First-principles data

Al7P6As in R3m, As_Al (q = 0) (site 4 of 7), 56 atoms/cell; HSE06; computed occupied-unoccupied gap 0.341 eV; cell spin magnetic moment 0.000 Bohr magnetons; highest spin magnetic moment among all atomic sites 0.000 Bohr magnetons
8H-SiC, Zn_Si (site 4 of 4), 3.12% Zn substitution; DD-r2SCANH; computed occupied-unoccupied gap 0.000 eV
InSb in P3m1, S_Sb, 1 out of 18; HSE06; computed occupied-unoccupied gap 0.000 eV
ordered In0.25Ga0.75P0.5As0.5 in Amm2, Sn_As, 1 out of 8; PBEsol; computed occupied-unoccupied gap 0.000 eV
ZnMoO4 in P2/c, Mg_Mo, 1 out of 4; DD-RSH-CAM; computed occupied-unoccupied gap 0.640 eV; cell spin magnetic moment 4 Bohr magnetons; highest spin magnetic moment among all atomic sites 0.877 Bohr magnetons
rutile TiO2 in P42/mnm, Cr_Ti, 1 out of 8; optB86b-vdW; computed occupied-unoccupied gap 0.000 eV
2H-CuAlO2 in P63/mmc, Ru substituting for Al, 5.56% Ru; HSE06; computed occupied-unoccupied gap 2.292 eV; cell spin magnetic moment 1 Bohr magnetons; highest spin magnetic moment among all atomic sites 0.728 Bohr magnetons
rock-salt SnTe in Fm-3m; GAM; computed occupied-unoccupied gap 0.077 eV
AgInTe2 in I-42d, Cd_In, 1 out of 8; PBEsol; computed occupied-unoccupied gap 0.000 eV
InGa2PAs2 in Cm, neutral P vacancy, 36-atom cell; vdW-DF2; computed occupied-unoccupied gap 0.000 eV
Sn8Ge2S9Se in P1; LDA (remark: doubtful: the k-points may have missed a band edge, or a crossing of bands); computed occupied-unoccupied gap 0.077 eV
Cd2HgSe2Te in Imm2, As_Te, 1 out of 5; BEEF-vdW; computed occupied-unoccupied gap 0.000 eV
Mg3Cd2Zn2O7 in Cm, Ni_Zn (site 1 of 2), 1 out of 6; HSE06; computed occupied-unoccupied gap 1.841 eV; cell spin magnetic moment 2 Bohr magnetons; highest spin magnetic moment among all atomic sites 1.716 Bohr magnetons
B3P2As in P3m1, neutral As vacancy, 24-atom cell; DSH (remark: doubtful); computed occupied-unoccupied gap 0.000 eV; cell spin magnetic moment 0.250 Bohr magnetons; highest spin magnetic moment among all atomic sites 0.088 Bohr magnetons
Cu3Mo2O9 in P-1, H substituting for O (site 3 of 9), 1 in 18; HISS; computed occupied-unoccupied gap 1.484 eV; cell spin magnetic moment 5 Bohr magnetons; highest spin magnetic moment among all atomic sites 0.772 Bohr magnetons
stannite Cu2CdSnS4 in I-42m; GW (G₀W₀@HSE06); computed occupied-unoccupied gap 0.694 eV
Ni2VPO7 in Cm, neutral vanadium-on-Ni antisite, 33 atoms/cell; PBEsol; computed occupied-unoccupied gap 0.000 eV
Sn3Ge8Si in Pmm2; BEEF-vdW; computed occupied-unoccupied gap 0.000 eV
InGa5PSb5 in P3m1, In_Ga (q = 0) (site 3 of 5), 36 atoms/cell; HSE03; computed occupied-unoccupied gap 0.000 eV
double perovskite Ba2LuTaO6, W_Ta, 1 out of 4; r²SCAN (remark: doubtful: the run may have ended in a false, metastable or unconverged electronic or spin state); computed occupied-unoccupied gap 0.000 eV
Fe2P2O7 in P21/c, Cu_i (q = 0), 44 atoms/cell; HSE06; computed occupied-unoccupied gap 1.645 eV; cell spin magnetic moment 31 Bohr magnetons; highest spin magnetic moment among all atomic sites 3.597 Bohr magnetons
ε-InSe in P-6m2, Sc substituting for In (site 1 of 2), 1 in 16; LDA; computed occupied-unoccupied gap 0.200 eV
ordered Hg0.125Zn0.875S0.875Te0.125 in Pm, Ag_Zn (site 7 of 7), 1 out of 14; HSE06; computed occupied-unoccupied gap 0.000 eV
ordered Cd0.2Hg0.6Zn0.2S in Cm; optB86b-vdW; computed occupied-unoccupied gap 0.000 eV
CdIn2GeN4 in I-42m, neutral Cd interstitial, 32-atom cell; TPSS; computed occupied-unoccupied gap 0.000 eV
ordered CoGe0.375Si0.625 in R3, Co_Ge (q = 0), 64 atoms/cell; PBEsol (remark: doubtful: the moment doesn't fit the electron count, so bands are partly filled on this k-mesh); computed occupied-unoccupied gap 0.000 eV
C40 CrSi2, Fe_Si, 1 out of 18; LDA; computed occupied-unoccupied gap 0.000 eV
Ge5Si7 in Pm, B_Si (site 3 of 7), 1 out of 14; PBEsol; computed occupied-unoccupied gap 0.000 eV
CaLaAuSn in F-43m, Au_Ca (q = 0), 32 atoms/cell; HSE06; computed occupied-unoccupied gap 0.000 eV
graphite (C) in P63/mmc; vdW-DF2; computed occupied-unoccupied gap 0.000 eV
stannite Cu2HgSiTe4 in I-42m, Ga_Hg, 1 out of 5; PBEsol; computed occupied-unoccupied gap 0.000 eV
Al2S3 in I41md, neutral Al-on-S antisite (2-fold site), 40-atom cell; LDA; computed occupied-unoccupied gap 0.483 eV